Simulation summary

Within transition-state theory on rev-vdW-DF2//r2SCAN+rVV10, the reaction [C6H4N3]* + Hf(NMe2)4 → NMe2* + [C6H4N3]Hf(NMe2)3 (Hf(NMe2)4 = tetrakis(dimethylamido)hafnium) at a full inhibitor layer of benzotriazole (bound by benzotriazole + OH* → C6H4N3* + H2O; 2.1 per nm²), less one molecule per cell, on OH-terminated amorphous SiO$_{2}$ (4.1 OH nm⁻²) (in-plane cell area 1.45 nm², pressure of the gas 10 Pa) (remark: not checked against measurements; an unconfirmed saddle; one patch of a glass that a learned potential made; the reference layer relaxed to a lower form; the slab has a lower form; with estimated vibrations) is found to have a log10 of the net rate per site in s⁻¹ at 150 °C, ignoring competing reactions of 0.4, a log10 of the net rate per site in s⁻¹ at 250 °C, ignoring competing reactions of -0.4 and a log10 of the net rate per site in s⁻¹ at 350 °C, ignoring competing reactions of -0.9.